Within DFT-r2SCAN, YIr2In7 [I4/mmm] is found to have a colour parameter L* of 80, a CIE 1976 a* coordinate of -4, a CIELAB b* of 9 and a CIELAB chroma C* of 10.
Within DFT-r2SCAN, Ti3TaGa2N2 [P3m1] is found to have a colour parameter L* of 78, a CIE 1976 a* coordinate of -4, a CIELAB b* of 0.00 and a CIELAB chroma C* of 4.
Within DFT-r2SCAN, ScMgCu4Zn2 [P4/mmm] is found to have a colour parameter L* of 82, a CIE 1976 a* coordinate of -1, a CIELAB b* of 11 and a CIELAB chroma C* of 11.
Y8AsP3Se4 [R-3m] was studied in DFT-r2SCAN, where its colour parameter L* equals 47, its CIE 1976 a* coordinate equals -9, its CIELAB b* equals -16 and its CIELAB chroma C* equals 19.
Ba3Ca2Mg7 [R-3m] was studied in DFT-r2SCAN, where its colour parameter L* equals 81, its CIE 1976 a* coordinate equals 0.00, its CIELAB b* equals 0.00 and its CIELAB chroma C* equals 1.
Within DFT-r2SCAN, CaTiTaIr2 [I-4m2] is found to have a colour parameter L* of 71, a CIE 1976 a* coordinate of 1, a CIELAB b* of 0.00 and a CIELAB chroma C* of 1.
BaLaPt8B2 [P6/mmm] was studied in DFT-r2SCAN, where its colour parameter L* equals 78, its CIE 1976 a* coordinate equals 0.00, its CIELAB b* equals 1 and its CIELAB chroma C* equals 1.
Within DFT-r2SCAN, Li3Pt2Ge2 [R-3m] is found to have a colour parameter L* of 81, a CIE 1976 a* coordinate of -2, a CIELAB b* of 10 and a CIELAB chroma C* of 10.
Within DFT-r2SCAN, CaVNiP2 [I-4m2] is found to have a colour parameter L* of 73, a CIE 1976 a* coordinate of 0.00, a CIELAB b* of 9 and a CIELAB chroma C* of 9.
Within DFT-r2SCAN, Ba2ZrIrO6 [Fm-3m] is found to have a colour parameter L* of 47, a CIE 1976 a* coordinate of -3, a CIELAB b* of -5 and a CIELAB chroma C* of 6.
PdAuZnAl [P4mm] was studied in DFT-r2SCAN, where its colour parameter L* equals 80, its CIE 1976 a* coordinate equals 17, its CIELAB b* equals 9 and its CIELAB chroma C* equals 19.
Ta4W3 [Cm] was studied in DFT-r2SCAN, where its colour parameter L* equals 78, its CIE 1976 a* coordinate equals 0.00, its CIELAB b* equals 2 and its CIELAB chroma C* equals 2.
Nb2PdCu [P4/mmm] was studied in DFT-r2SCAN, where its colour parameter L* equals 82, its CIE 1976 a* coordinate equals 3, its CIELAB b* equals 11 and its CIELAB chroma C* equals 12.
Within DFT-r2SCAN, Hf3GaCN [P-3m1] is found to have a colour parameter L* of 78, a CIE 1976 a* coordinate of -1, a CIELAB b* of 2 and a CIELAB chroma C* of 2.
Within DFT-r2SCAN, La2CuGa3 [P-6m2] is found to have a colour parameter L* of 74, a CIE 1976 a* coordinate of -1, a CIELAB b* of 4 and a CIELAB chroma C* of 5.
TiNbAlC [P-3m1] was studied in DFT-r2SCAN, where its colour parameter L* equals 72, its CIE 1976 a* coordinate equals 5, its CIELAB b* equals -2 and its CIELAB chroma C* equals 5.
Within DFT-r2SCAN, Ta2Cr3Si [R-3m] is found to have a colour parameter L* of 81, a CIE 1976 a* coordinate of 0.00, a CIELAB b* of 2 and a CIELAB chroma C* of 2.
MgCu [Pm-3m] was studied in DFT-r2SCAN, where its colour parameter L* equals 93, its CIE 1976 a* coordinate equals -4, its CIELAB b* equals 0.00 and its CIELAB chroma C* equals 4.
Pd5Sb [Cmmm] was studied in DFT-r2SCAN, where its colour parameter L* equals 82, its CIE 1976 a* coordinate equals 1, its CIELAB b* equals 2 and its CIELAB chroma C* equals 2.
Within DFT-r2SCAN, Mg4Co7Sb6 [Im-3m] is found to have a colour parameter L* of 76, a CIE 1976 a* coordinate of 0.00, a CIELAB b* of 2 and a CIELAB chroma C* of 2.
PtAuIn4 [P4/mmm] was studied in DFT-r2SCAN, where its colour parameter L* equals 78, its CIE 1976 a* coordinate equals 10, its CIELAB b* equals -11 and its CIELAB chroma C* equals 15.
Within DFT-r2SCAN, CrNi9Zn2 [P4/mmm] is found to have a colour parameter L* of 87, a CIE 1976 a* coordinate of 0.00, a CIELAB b* of 6 and a CIELAB chroma C* of 6.
Within DFT-r2SCAN, Pt4Cu4Au5 [I4/m] is found to have a colour parameter L* of 83, a CIE 1976 a* coordinate of 1, a CIELAB b* of 6 and a CIELAB chroma C* of 6.
Mg2ZnAl [Cm] was studied in DFT-r2SCAN, where its colour parameter L* equals 95, its CIE 1976 a* coordinate equals 0.00, its CIELAB b* equals 0.00 and its CIELAB chroma C* equals 0.00.